{"compound": "W2MoTeS2Se3", "system": "2D sheet", "method": "GFN1-xTB (tight binding)", "calculated bandgap energy [eV]": 1.6}